DFT results

Within DFT (PBEsol), monoclinic Cd₄Zn₂Se₃S₃ (space group Pc) (2 + 2 superlattice) is found to have a mean S–neighbor distance (4 nearest neighbors) of 2.469 angstrom and a mean Se–neighbor distance (4 nearest neighbors) of 2.566 angstrom.